Simulation summary

a-In-Zn-O (cation ratio In:Zn = 5:1), In atom (with a share of the trapped electrons; neighbours O at 2.06, 2.14 and 2.21 Å; nearest metal In at 2.94 Å; 1.52 Å from the defect) at an O vacancy with one H 2.8 Å away (charge -1; as H on metal; the missing O was bonded to 3 In; the metals nearest to the vacant site are In at 1.5 Å, In at 1.9 Å, In at 2.3 Å, In at 2.8 Å and In at 3.4 Å) by HSE06 ΔSCF on r2SCAN geometries (remark: not checked against measurements; a learned potential made the glass; metals trap two of the electrons, and in HSE06 such forms are almost never as stable as charge +1; without the cell's charged background, about 0.2 eV higher per unit of positive charge) -> In 3d chemical shift in binding energy, referenced to the average of all In sites in the defect-free film 0.15 eV
a-In-Ga-O (cation ratio In:Ga = 1:2), In atom (with a share of the trapped electrons; neighbours O at 2.14, 2.18, 2.25 and 2.31 Å; nearest metal Ga at 2.71 Å; 1.82 Å from the defect) at an O vacancy (charge 0; the missing O was bonded to 1 In and 2 Ga; nearest metals Ga at 1.7 Å, In at 1.8 Å, Ga at 2.4 Å, Ga at 3.4 Å and Ga at 3.4 Å) by LAK ΔSCF on r2SCAN geometries (remark: not checked against measurements; a learned potential made the glass; it may ionize in a larger cell) -> In 3d chemical shift in binding energy, referenced to the average of all In sites in the defect-free film -1.15 eV
a-InGaZnO (In:Ga:Zn = 3:2:1), In atom (neighbours O at 2.09, 2.12, 2.21, 2.33 and 2.45 Å; H at 1.85 Å; nearest metal Zn at 3.10 Å; 1.85 Å from the defect) at interstitial H (charge -1; as H on metal; nearest metals In at 1.9 Å, In at 1.9 Å, Zn at 2.3 Å, In at 2.7 Å and Ga at 3.3 Å) by LAK ΔSCF on r2SCAN geometries (remark: not checked against measurements; a learned potential made the glass; usually not the lowest form at this charge; without the cell's charged background, about 0.2 eV higher per unit of positive charge) -> In 3d chemical shift in binding energy, referenced to the average of all In sites in the defect-free film 0.33 eV
InP, Na substitutional on In, charge -2, atom: In with 4 P at 2.50 to 2.58 Å, 4.2 Å from the defect by HSE06 ΔSCF on r2SCAN geometries (remark: such values missed their lab check, which had only other elements; one k-point can split like atoms by about 0.3 eV) -> In 3d core-level shift relative to the perfect crystal -0.59 eV
amorphous In-Ga-Zn oxide (In:Ga:Zn = 3:1:1), In atom (neighbours O at 2.11, 2.15, 2.29, 2.34 and 2.60 Å; H at 1.94 Å; nearest metal Ga at 3.38 Å; 1.94 Å from the defect) at an O vacancy holding two H (charge 0; as two H on metals; the missing O was bonded to 4 In; nearest metals In at 2.1 Å, In at 2.2 Å, In at 2.4 Å, In at 2.6 Å and In at 3.8 Å) by r2SCAN ΔSCF (remark: not checked against measurements; a learned potential made the glass; the structure isn't a minimum in HSE06) -> In 3d chemical shift in binding energy, referenced to the average of all In sites in the defect-free film 0.49 eV
a-InGaZnO (In:Ga:Zn = 10:1:1), In atom (neighbours O at 2.08, 2.10, 2.17, 2.19 and 2.23 Å; nearest metal Zn at 3.15 Å; 2.33 Å from the defect) at an O vacancy (charge +2; the missing O was bonded to 2 In and 1 Zn; nearest metals Zn at 1.9 Å, In at 2.2 Å, In at 2.3 Å, In at 3.2 Å and In at 3.5 Å) by r2SCAN ΔSCF (remark: not checked against measurements; a learned potential made the glass; without the cell's charged background, about 0.2 eV higher per unit of positive charge) -> In 3d chemical shift in binding energy, referenced to the average of all In sites in the defect-free film 0.41 eV
a-In-Ga-O (cation ratio In:Ga = 2:1), In atom (with a share of the trapped electrons; neighbours O at 2.16, 2.19, 2.20 and 2.30 Å; nearest metal In at 2.77 Å; 4.82 Å from the defect) at interstitial H (charge -1; as a hydroxyl; nearest metals In at 2.4 Å, In at 2.5 Å, In at 2.5 Å, In at 2.6 Å and Ga at 3.0 Å) by r2SCAN ΔSCF (remark: not checked against measurements; a learned potential made the glass; metals trap two of the electrons, and in HSE06 such forms are almost never as stable as charge +1; includes a lasting rearrangement of the glass; without the cell's charged background, about 0.2 eV higher per unit of positive charge) -> In 3d chemical shift in binding energy, referenced to the average of all In sites in the defect-free film -0.15 eV